CHF3 on 1 ML fcc-site H preadsorbed on Ru(0001), non-dissociative adsorption, θ = 0.99 nm⁻² / r2SCAN+rVV10 / shortest nonbonded H···Ru distance between adsorbate H and surface Ru: 3.27 Å / largest Δd(C-F) on adsorption: 0.003 Å / largest Δd(C-H) on adsorption: 0.002 Å